{"formula": "Sc7AlN8", "sg": "Imm2, orthorhombic", "case": "P = 8 GPa", "xc": "r²SCAN", "crystallographic density D_x [g cm⁻³]": 3.764, "nearest-neighbor distance averaged over all atoms [Å]": 2.070, "⟨d_NN⟩ (Sc site, 4-fold coordination) [Å]": 2.123}
{"formula": "Ge2Mg2SeTe3", "sg": "P3m1, trigonal", "xc": "r²SCAN+rVV10", "crystallographic density D_x [g cm⁻³]": 4.225, "nearest-neighbor distance averaged over all atoms [Å]": 2.696, "cell parameter a [Å]": 4.159, "c-axis lattice parameter [Å]": 17.20, "⟨d_NN⟩ (Mg site, 3-fold coordination) [Å]": 2.594}